Task: estimate the PBEsol+DMFT result for trigonal TiSn$_2$S$_3$Se$_3$ in P3m1 (keeping the ZrSn$_2$S$_3$Se$_3$ lattice).
Answer: computed energy band gap 0.5 eV

Task: estimate the HSE06 result for trigonal KIrS$_2$ in P-3m1.
Answer: computed energy band gap 2.4 eV